DFT results

Calculations on an O atom (bonded to 4 Zn; 2.78 Å from the defect) at an O vacancy with one H 2.3 Å away (charge -1; as H on metal; the missing O was bonded to 1 In and 4 Zn; the metals nearest to the vacant site are Zn at 1.5 Å, Zn at 1.7 Å, Zn at 2.0 Å, Zn at 2.4 Å and In at 2.4 Å) in amorphous indium zinc oxide with an atomic In:Zn ratio of 1:5 with LAK on r2SCAN geometries (remark: such values missed their lab check; a learned potential made the glass; it may ionize in a larger cell; metals trap two of the electrons, and in HSE06 such forms are almost never as stable as charge +1) yield a nuclear quadrupole coupling constant C_Q of ¹⁷O of 3.62 MHz.